Computed values

Compound	Space group	System	Method	Remark	Result
monoclinic HfO$_{2}$	P2$_{1}$/c, no. 14	substitutional Mg impurity at the Hf site ($\mathrm{Mg_{Hf}}$), μ$_{tot}$(q = -1) = 1 μB, μ$_{tot}$(q = -2) = 0 μB	HISS + one-dimensional multiphonon theory with HSE06 coupling	one charge is never the lowest (negative U); the carrier changes its orbital on the way; the host also self-traps holes; from an extrapolated curve; near or past the s-wave limit, so it only shows fast capture; such values missed their lab check badly, and real capture can be far faster	direct multiphonon capture cross-section at 300 K (hole capture at charge -2) 3.5e-12 cm²
H–Cs pair (neutral atoms, isolated)	-	lowest state found, E(AB) − E(A) − E(B)	scalar-relativistic LDA	not checked against measurements	interaction energy (2 Å apart) -1.606 eV
a free-standing (001) film of 6 cation layers cut from monoclinic (P21/c) Hf0.5Zr0.5O2	-	Hf and Zr in alternate planes, at +1.5% biaxial strain, bare	r2SCAN+rVV10	not checked against measurements	mean bond length of O bound to 2 cations (at the face with the lower vacuum level) 2.05 Å; mean Bader charge of O bound to 2 cations (at the face with the lower vacuum level) -1.28 e; mean bond length of O bound to 3 cations (at the face with the lower vacuum level) 2.06 Å; mean Bader charge of O bound to 3 cations (at the face with the lower vacuum level) -1.28 e; mean bond length of O bound to 4 cations (at the face with the lower vacuum level) 2.26 Å; mean Bader charge of O bound to 4 cations (at the face with the lower vacuum level) -1.37 e
cluster of 3 In atoms on Al(111)	-	before reaction with the surface	r2SCAN+rVV10	this method missed its lab check	energy of the heaped or upright form less the flat-lying form 0.81 eV